r2SCAN gives Ti2ZrAg2S6 (P-31m) an average volume per atom of 19.6 A^3/atom.
r²SCAN+U+rVV10 gives CrRe2O8 (C2/m) a V_zz(Cr) of -5.24 ×10²¹ V/m², a η_Q(Cr) of 0.13, an absolute value of the nuclear quadrupole coupling constant of chromium of 19.0 MHz, a highest NQR transition frequency for Cr of 9.53 MHz, a V_zz(Re) of 18.8 ×10²¹ V/m² and a η_Q(Re) of 0.84.
r²SCAN+rVV10 shifted to the HSE06 gap predicts that TbPSe4 (P-1) has a n(0) of 2.54, a high-frequency relative permittivity of 6.46, an optical constant n at 589 nm of 2.77, a static electronic birefringence of 0.203, a 589 nm birefringence of 0.251 and an E_onset (direct absorption, α = 1/μm) of 2.43 eV.
r2SCAN predicts that RhRu2Y3 (Cmmm) has a λ_dip (reflectance) of 440 nm and a reflectivity at the bottom of the spectral dip of 36 %.
r²SCAN+rVV10 predicts that C8H18S2Te (C2/c) has an energy separation between the two highest valence bands of 0.00 eV.
r2SCAN predicts that PdNiLaGe2 (I-4m2) has a V_zz(La) of -1.01 ×10²¹ V/m², a η_Q(La) of 0.00, an absolute value of the nuclear quadrupole coupling constant of lanthanum of 5.04 MHz, a highest NQR transition frequency for La of 1.08 MHz, a V_zz(Ni) of 0.51 ×10²¹ V/m² and a η_Q(Ni) of 0.00.
r2SCAN predicts that Ba5Si (C2/m) has a resistivity–mean free path product along the worst axis of 126 ×10⁻¹⁶ Ω m².
HSE06 gives Fr3IBr2 (P-3m1) a theoretical minimum direct band gap of 4.56 eV, a theoretical E_g^SOC of 4.22 eV and a theoretical smallest direct gap including spin–orbit coupling (SOC) of 4.22 eV.
r²SCAN+rVV10 predicts that CH8CuN2O5P2 (C2/c) has a K_0 of 23 GPa.
r²SCAN+rVV10 gives C19H14IN (P-1) an energy above the hull (EAH) of 210 meV atom⁻¹, a cohesive energy per atom of 5.27 eV per atom, a density of 1.75 g/cm³ and a formation energy with SOC of 0.033 eV per atom.
r2SCAN gives LaIrC2 (Amm2) an unscreened plasma energy of the conduction electrons of 1.83 eV, a smallest principal value of unscreened ħω_p of 1.70 eV, an energy of the lowest-lying plasmon of 13.72 eV, a solar energy absorption of an opaque layer of 59 %, a T_lum (film thickness 10 nm) of 31 % and an energy width ΔE of the hyperbolic window of 0.00 eV.
r2SCAN gives Zn4Pt5Mo (P4/mmm) a resistivity–mean free path product along the worst axis of 17.3 ×10⁻¹⁶ Ω m².
r²SCAN+U predicts that MnTlLi2Cl8 (P-1) has a ΔE_f of -1.36 eV per atom.
r2SCAN gives Au2Ag2CaBa (P-3m1) a volume-normalised absorption cross-section of a small spherical particle in water over 400–700 nm of 35 μm²/μm³ and a volume-normalised absorption cross-section of a small spherical particle in water over 700–1350 nm of 8.1 μm²/μm³.
r²SCAN+rVV10 predicts that CaLa2ZrAs4 (P2/m) has a 4p-projected electron count per As site in the occupied bands of 4.0 and a normalized first moment of the occupied As 4p projected density of states about E_F of -1.93 eV.
r2SCAN gives SnCo2Y2 (Cmmm) an average volume per atom of 20.9 A^3/atom.
r2SCAN predicts that Ag5Zn4Ga2 (C2/m) has a 4d-projected electron count per Ag site in the occupied bands of 9.8, a normalized first moment of the occupied Ag 4d projected density of states about E_F of -5.48 eV, a 3d-projected electron count per Zn site in the occupied bands of 10, a normalized first moment of the occupied Zn 3d projected density of states about E_F of -7.93 eV, a 4s-projected electron count per Ga site in the occupied bands of 1.5 and a normalized first moment of the occupied Ga 4s projected density of states about E_F of -6.57 eV.
r²SCAN+rVV10 gives Ce5Sb3 (P63/mcm) an average volume per atom of 31.0 A^3/atom.
r2SCAN gives Ti2PbSrO6 (Amm2) an energy above the hull (EAH) of 6 meV atom⁻¹, a cohesive energy per atom of 6.10 eV per atom, a density of 6.52 g/cm³ and a formation energy with SOC of -2.961 eV per atom.
r²SCAN+rVV10 gives 2H-NbS2 a 450 nm reflectance of 18 %, a 550 nm reflectance of 29 %, a 633 nm reflectance of 45 % and a 650 nm reflectance of 46 %.
r2SCAN predicts that FrNd(SO4)2 (P-3) has an average electron effective mass of 1.90 m0.
r²SCAN+rVV10 predicts that InCdCsBr6 (P312) has an in-plane (ab) electron effective mass of 0.75 m0 and an electron effective mass along [001] of 0.69 m0.
r²SCAN+rVV10 predicts that ordered CsBr0.8Cl0.2 (I4/mmm) has a ΔE_f of -2.07 eV per atom.
r2SCAN gives MgAg2CaCl6 (R3) an average volume per atom of 23.8 A^3/atom.
HSE06 gives Pd3Pt (Pmm2) a theoretical E_gap of 0.00 eV.
r2SCAN predicts that Rh2Ca2AsP (Pmc21) has a volume-normalised absorption cross-section of a small spherical particle in water over 400–700 nm of 16 μm²/μm³ and a volume-normalised absorption cross-section of a small spherical particle in water over 700–1350 nm of 5.2 μm²/μm³.
r²SCAN+rVV10 predicts that C12H16CuN4O4 (P21/c) has a single-crystal elastic constant C44 of 8.1 GPa, a single-crystal elastic constant C55 of 5.6 GPa, a single-crystal elastic constant C66 of 3.7 GPa, a single-crystal elastic constant C15 of 3.1 GPa, a single-crystal elastic constant C25 of -0.2 GPa and a single-crystal elastic constant C35 of 7.2 GPa.
r2SCAN gives Pr2B5 (C2/c) a single-crystal elastic constant C44 of 101 GPa, a single-crystal elastic constant C55 of 95.5 GPa, a single-crystal elastic constant C66 of 37.1 GPa, a single-crystal elastic constant C15 of 57.5 GPa, a single-crystal elastic constant C25 of -9.1 GPa and a single-crystal elastic constant C35 of -26.6 GPa.
r²SCAN+rVV10 gives TmDyK2Te4 (P2/m) an energy separation between the two highest valence bands of 0.00 eV.
r2SCAN gives Pt4Pd4V (I4/mmm) a magnetic moment of 0.00 μ_B/atom.
r2SCAN gives BiPtPd4 (C2/m) a Pd 4d partial density of states at the Fermi level per eV per Pd atom of 0.43, a Pt 5d partial density of states at the Fermi level per eV per Pt atom of 0.73, a Bi 6s partial density of states at the Fermi level per eV per Bi atom of 0.052 and a Bi 6p partial density of states at the Fermi level per eV per Bi atom of 0.31.
r²SCAN+rVV10 gives Ba3GaO (Pnma) a nearest-neighbour Ba–O distance of 2.72 Å and a nearest-neighbour Ba–Ga distance of 3.32 Å.